## bare W(110) versus amorphous SiO2 with 4.1 OH per nm², initial uptake of dicarbonyl(cyclopentadienyl)cobalt with no inhibitor, precursor at 10 Pa
transition-state theory on optB88-vdW//r2SCAN+rVV10 (no better than guessing on published processes) results
remark: r2SCAN+rVV10 missed its lab check on sticking probabilities; first steps on ideal surfaces, not a film's selectivity; one patch of a glass that a learned potential made; the slab has a lower form; this approach missed its lab check on selectivity; uptake on SiO2 may be too low; uptake on W(110) may be too high
log10(R_W(110)/R_SiO2) for uptake at 150 °C: 14.1
log10(R_W(110)/R_SiO2) for uptake at 250 °C: 12.3
log10(R_W(110)/R_SiO2) for uptake at 350 °C: 11.0